First-principles data

ωB97X-D3(BJ) predicts that gaseous CFClBrI⁺ (doublet, cation of: bromochlorofluoroiodomethane) has a Br-C-I angle of 90 degrees, a Cl-C-F angle of 113 degrees, a Cl-C-I angle of 115 degrees and a F-C-I angle of 111 degrees.

ωB97X-D3(BJ) gives gaseous CFClBrI (name: bromochlorofluoroiodomethane) a Br-C-I angle of 110 degrees, a Cl-C-F angle of 109 degrees, a Cl-C-I angle of 111 degrees and a F-C-I angle of 109 degrees.